Computed values

With SevenNet-l3i5 (machine-learned potential), we obtain for TiTaAl2 (Amm2) a volume of 16.6 Å³/atom.
With PET-MAD-S 1.6 (machine-learned potential), we obtain for TiPdSi2 (Pmn21) a lowest optical phonon at the zone centre (negative if imaginary) of 81.76 cm⁻¹.
With LDA, we obtain for ordered InP0.5As0.5 (P-4m2) (remark: without LO-TO splitting) a top optical phonon of 304 cm-1.
With GGA-PBEsol, we obtain for SrBaRu2O6 (P4/mmm) an energy of formation of -1.89 eV/atom.